First-principles data

According to r2SCAN+rVV10, a free-standing ZrO2 slab (parent phase: polar orthorhombic Pca21, orientation: (100), cation layers: 6) (top and bottom surfaces each with 4 adsorbed H2O per 26 Å² cell, polar direction c) (remark: not checked against measurements; some molecules are loosely bound and turn easily; sensitive to the arrangement of H) has an effective coordination number in cation layer 1, counted from the surface with the higher vacuum level of 6.5, an effective coordination number in cation layer 2, counted from the surface with the higher vacuum level of 6.7, an effective coordination number in cation layer 3, counted from the surface with the higher vacuum level of 6.7, an effective coordination number in cation layer 4, counted from the surface with the higher vacuum level of 6.8, an effective coordination number in cation layer 5, counted from the surface with the higher vacuum level of 6.8 and an effective coordination number in cation layer 6, counted from the surface with the higher vacuum level of 6.8. According to r2SCAN+rVV10, a freestanding Hf0.5Zr0.5O2 membrane with (001) faces and 6 cation layers, derived from the tetragonal P42/nmc polymorph (planes indexed in a 3.6 × 3.6 × 5.2 Å lattice, alternating hafnium and zirconium planes, 2 F replacing oxygen at each of 2 site(s) per 26 Å² per face) (remark: not checked against measurements; the film left that phase as it relaxed, and what it became depends on the search) has an ECoN in cation layer 1 from the surface (mean of both sides) of 7.6, an ECoN in cation layer 2 from the surface (mean of both sides) of 6.8 and an ECoN in cation layer 3 from the surface (mean of both sides) of 7.2. At the r2SCAN+rVV10 level, an unsupported 6-cation-layer slab model of the brookite TiO2 (010) surface (indexed with a = 9.2 Å, b = 5.4 Å, c = 5.1 Å, no adsorbates) (remark: not checked against measurements) shows an ECoN in cation layer 1 from the surface (mean of both sides) of 4.5, an ECoN in cation layer 2 from the surface (mean of both sides) of 5.5 and an ECoN in cation layer 3 from the surface (mean of both sides) of 5.7. At the r2SCAN+rVV10 level, a free-standing HfO2 slab (parent phase: polar orthorhombic Pca21, orientation: (110), cation layers: 8) (top and bottom surfaces each with 2 adsorbed H2O per 36 Å² cell, polar direction c) (remark: not checked against measurements) shows an ECoN in cation layer 1 from the surface (mean of both sides) of 6.1, an ECoN in cation layer 2 from the surface (mean of both sides) of 6.6, an ECoN in cation layer 3 from the surface (mean of both sides) of 6.8 and an ECoN in cation layer 4 from the surface (mean of both sides) of 6.8. According to r2SCAN+rVV10, the 10-cation-layer free-standing (11-20) slab of hexagonal wurtzite AlN (P63mc) (adsorbate-free) (remark: not checked against measurements) has an ECoN in cation layer 1 from the surface (mean of both sides) of 3.0, an ECoN in cation layer 2 from the surface (mean of both sides) of 4.0, an ECoN in cation layer 3 from the surface (mean of both sides) of 4.0, an ECoN in cation layer 4 from the surface (mean of both sides) of 4.0 and an ECoN in cation layer 5 from the surface (mean of both sides) of 4.0. According to r2SCAN+rVV10, a free-standing (01-12) film of 3 cation layers cut from α (corundum, R-3c) Ga2O3 (indexed on a 5.0 × 5.0 × 13.4 Å cell, bare) (remark: not checked against measurements) has an effective coordination number in cation layer 1, counted from the surface with the higher vacuum level of 3.8, an effective coordination number in cation layer 2, counted from the surface with the higher vacuum level of 5.5 and an effective coordination number in cation layer 3, counted from the surface with the higher vacuum level of 4.6.